Calculated properties

(010)-oriented InGaPAs surface in Pm, No. 6, film thickness 18.3 Å by GGA-PBEsol => mean distance to the nearest neighbour 2.420 Å, distance between the film's outermost nuclei 17.15 Å, shortest distance between two atoms 2.320 Å
Li4SbVO6 in C2, No. 5, neutral O_i defect, 36 atoms per supercell, pure elements as reference by GGA-PBE => formation energy 1.75 eV
AlGaNP in P3m1, No. 156 by r2SCAN+D3(BJ)-ATM => computed band gap 0.00 eV
GaCo, (110) film, about 12 Å thick, with hafnium in place of the outermost gallium by GGA-PBE => computed band gap 0.00 eV